Calculated properties

YCu2Zn3 (P6/mmm) / r2SCAN / unit-cell parameter a: 5.113 Å / lattice parameter c: 4.142 Å
tetragonal scheelite BiVO4 / HSE06 / calculated VBM–CBM gap: 3.41 eV